Li3Zn5Ag6 in Amm2 by vdW-DF3-opt1 (remark: doubtful: it includes the strain energy of another functional's geometry) => alloy formation enthalpy from the I4/mmm parent compounds Li4Ag3 and Zn4Ag3 -51.51 meV/atom
Hf3S4Se2 in P31m by vdW-DF3-opt2 (remark: doubtful: it includes the strain energy of another functional's geometry) => enthalpy of formation -1.62 eV/atom